DFT results

a search for surface states (r²SCAN) run on Mg6CdO7 (R-3m, rhombohedral) finished: calculated total extent of surface states into the band gap = 0.41 eV, calculated energy by which filled surface states extend into the bandgap = 0.04 eV, calculated band gap narrowing due to unoccupied surface states = 0.37 eV
a search for surface states (r²SCAN) run on MgZnAl2GeTe3 (P21) finished: calculated total extent of surface states into the band gap = 0.07 eV, calculated energy by which filled surface states extend into the bandgap = 0.00 eV, calculated band gap narrowing due to unoccupied surface states = 0.07 eV
a search for surface states (r²SCAN) run on Ga2Si2O7 (P21/c, monoclinic) (remark: may differ on a face or cut of like energy; a learned potential puts a cut that couldn't be used 0.24 J/m² lower) finished: calculated total extent of surface states into the band gap = 0.35 eV, calculated energy by which filled surface states extend into the bandgap = 0.35 eV, calculated band gap narrowing due to unoccupied surface states = 0.00 eV
a search for surface states (r²SCAN+rVV10) run on AgMgBeAlTe4 (Pc, monoclinic) (remark: may differ on a face or cut of like energy) finished: calculated total extent of surface states into the band gap = 0.00 eV, calculated energy by which filled surface states extend into the bandgap = 0.00 eV, calculated band gap narrowing due to unoccupied surface states = 0.00 eV
a search for surface states (r²SCAN+rVV10) run on Si2O3Cl2 (I-42d, tetragonal), face: (1 1 0), atoms: as cut finished: calculated total extent of surface states into the band gap = 6.33 eV, calculated energy by which filled surface states extend into the bandgap = 1.92 eV, calculated band gap narrowing due to unoccupied surface states = 4.40 eV
a search for surface states (r²SCAN) run on InAlP2 (P-4m2, tetragonal) (remark: may differ on a face or cut of like energy) finished: calculated total extent of surface states into the band gap = 0.67 eV, calculated energy by which filled surface states extend into the bandgap = 0.04 eV, calculated band gap narrowing due to unoccupied surface states = 0.63 eV
a search for surface states (r²SCAN) run on Cu2Ga2Si3P4S4 (P-4) finished: calculated total extent of surface states into the band gap = 0.00 eV, calculated energy by which filled surface states extend into the bandgap = 0.00 eV, calculated band gap narrowing due to unoccupied surface states = 0.00 eV
a search for surface states (r²SCAN) run on Al4Si3O12 (I222) finished: calculated total extent of surface states into the band gap = 0.90 eV, calculated energy by which filled surface states extend into the bandgap = 0.33 eV, calculated band gap narrowing due to unoccupied surface states = 0.56 eV
a search for surface states (r²SCAN) run on zircon-type YAsO4 finished: calculated total extent of surface states into the band gap = 0.41 eV, calculated energy by which filled surface states extend into the bandgap = 0.41 eV, calculated band gap narrowing due to unoccupied surface states = 0.00 eV
a search for surface states (r²SCAN) run on CuBe4Te3SeI (P1) finished: calculated total extent of surface states into the band gap = 0.40 eV, calculated energy by which filled surface states extend into the bandgap = 0.00 eV, calculated band gap narrowing due to unoccupied surface states = 0.40 eV
a search for surface states (r²SCAN) run on BaMg3Ga2Ge2O10Cl2 (P-1) finished: calculated total extent of surface states into the band gap = 0.07 eV, calculated energy by which filled surface states extend into the bandgap = 0.07 eV, calculated band gap narrowing due to unoccupied surface states = 0.00 eV
a search for surface states (r²SCAN) run on Be2GaPN4 (Pc) finished: calculated total extent of surface states into the band gap = 2.59 eV, calculated energy by which filled surface states extend into the bandgap = 0.33 eV, calculated band gap narrowing due to unoccupied surface states = 2.26 eV